At the Boltzmann transport with scattering in proportion to the density of states (r²SCAN's bands fitted to HSE06's, with spin-orbit coupling) level, Bi₂ICl [C2/m] (temperature: 600, bands: hse06) shows a S (undoped, T = 600 K, τ⁻¹ ∝ DOS) of 34 uV/K.
According to DFT (r2SCAN), Mo₂WRb₂O₁₀ [P2₁2₁2₁] has a static ε_r of 16.4.
At the PBEsol, for the best-conducting or the mean polarisation level, Mg₄CaB [P3̄m1] (wavelength: 633, thickness: 10) shows an energy of the lowest-lying plasmon mode for the most conducting or the mean polarization of 11.76 eV.
According to r²SCAN+rVV10, TaRbB₆O₁₂ [P2₁3] has a magnetic moment per atom of 0.00 Bohr magnetons per atom.
According to HSE06 with spin-orbit coupling, HfSeS₂ [P2₁/m] has a computed band gap E_g of 1.63 eV.
According to DFT (r2SCAN), Al₄SrLi₂ [R3̄m] has a cell volume per atom of 21.5 Å3/atom.
At the DFT (r2SCAN) level, AgSiAs [R3m] shows a ΔE_f of 0.06 eV/atom.
According to DFT (r2SCAN), Mo₂AlLiO₈ [C2] has a computed band gap E_g of 4.70 eV.